First-principles data

crystal, system, theory, remark, result
free-standing (010) slab of antipolar orthorhombic (Pbca) Hf0.5Zr0.5O2 with 6 cation layers, "uncapped, strained +3% along both in-plane axes, Hf and Zr each occupying every other cation plane, face indexed on a 10.0 × 5.2 × 5.1 Å lattice", r²SCAN+rVV10, not checked against measurements; it may have no barrier to the lower form; only metastable, spacing between cation layers 1 and 2 (counted from the face with the higher vacuum level) 2.477 Å; spacing between cation layers 2 and 3 (counted from the face with the higher vacuum level) 2.582 Å; spacing between cation layers 3 and 4 (counted from the face with the higher vacuum level) 2.565 Å; spacing between cation layers 4 and 5 (counted from the face with the higher vacuum level) 2.648 Å; spacing between cation layers 5 and 6 (counted from the face with the higher vacuum level) 2.530 Å
free-standing (001) slab of antipolar orthorhombic (Pbca) HfO2 with 6 cation layers, "Miller indices referred to a 10.0 × 5.2 × 5.0 Å cell, under +1.5% biaxial strain, clean surfaces", r²SCAN+rVV10, not checked against measurements, "spacing between cation layers 1 and 2 (counted from the surface, mean of both faces) 2.442 Å; spacing between cation layers 2 and 3 (counted from the surface, mean of both faces) 2.496 Å; spacing between cation layers 3 and 4 (counted from the surface, mean of both faces) 2.491 Å"
free-standing (100) slab of monoclinic (P21/c) ZrO2 with 7 cation layers, bare surfaces, r²SCAN+rVV10, not checked against measurements, spacing between cation layers 1 and 2 (counted from the face with the higher vacuum level) 2.215 Å; spacing between cation layers 2 and 3 (counted from the face with the higher vacuum level) 2.809 Å; spacing between cation layers 3 and 4 (counted from the face with the higher vacuum level) 2.258 Å; spacing between cation layers 4 and 5 (counted from the face with the higher vacuum level) 2.802 Å; spacing between cation layers 5 and 6 (counted from the face with the higher vacuum level) 2.232 Å; spacing between cation layers 6 and 7 (counted from the face with the higher vacuum level) 2.755 Å